clean W(110), reaction [O]* + Mo(CO)6 → [O]Mo(CO)5* + CO at a full inhibitor layer of CF3COOH (bound by CF3COOH → C2OF3* + O* + ½ H2; 3.4 per nm²), 1.48 nm² cell, gas at 10 Pa by transition-state theory on r2SCAN+rVV10 (remark: not checked against measurements; no saddle was found; the products lie above the transition state; with estimated vibrations) => log10(r_net / s⁻¹) per site at 150 °C, competing reactions neglected -9.0, log10(r_net / s⁻¹) per site at 250 °C, competing reactions neglected -6.8, log10(r_net / s⁻¹) per site at 350 °C, competing reactions neglected -5.3
gas-phase dissociative electron attachment e⁻ + MoMeF5 → MoF5⁻ + CH3 by ωB97M-V//ωB97X-D3(BJ) (remark: not checked against measurements) => thermochemical reaction threshold ΔE(0 K) -2.37 eV
Ge (Fd-3m), ordered alloy with B on 1 of 16 Ge sites, neutral Ge15B cell of symmetry F-43m, in tension along [111], other stresses relaxed by r²SCAN => min. Ge-B distance at max. stress (neighbors defined at zero strain) 2.15 Å, largest separation of initially neighbouring germanium and boron atoms at the highest stress reached 2.74 Å, d_min(Ge–Ge) at peak stress (neighbor pairs of the unstrained lattice) 2.47 Å, d_max(Ge–Ge) at peak stress over the neighbour pairs of the undeformed lattice 2.77 Å
GaP, interstitial O atom (O(i)) by r²SCAN => shortest O–P separation, defect charge 0 1.60 Å, shortest O–Ga separation, defect charge -2 2.05 Å
gaseous TiBr3⁻, triplet, anion of: titanium tribromide by ωB97M-V//ωB97X-D3(BJ) (remark: the singlet is spin-contaminated, so the true gap is probably about twice this) => triplet-to-singlet electronic energy change 0.31 eV
B-doped wurtzite Al0.67Sc0.33N with B on 8.33% of cation sites, (0001) film at -3% biaxial strain, one quasi-random Al28Sc16B4N48 cell by r²SCAN (remark: the same calculation in r2SCAN+rVV10 missed its lab check) => kt2 (electromechanical coupling) 6.9 %
Ti2CN (I41/amd), Si migration by the vacancy mechanism, an ordered alloy, on Ti's site, paired with a vacancy of Ti by PBEsol on r2SCAN geometries (remark: the same calculation in r2SCAN missed its lab check; diffusion in real samples may be far faster) => diffusion activation energy at the equilibrium vacancy concentration, bulk Ti reference 9.92 eV
4H-SiC (P63mc), Cl-vacancy pair (ClC–VC), on the hexagonal site of C and the hexagonal site of C, net spin 1 μB at charge 0 and 0 μB at charge -1 by DD-r2SCAN (remark: such values missed their lab check) => vertical defect-to-conduction-band transition energy, initial charge -1 1.09 eV, vertical emission energy for recombination of a valence band hole with the defect in charge state -1 2.42 eV, Franck-Condon photoionization energy for hole release from charge 0 3.46 eV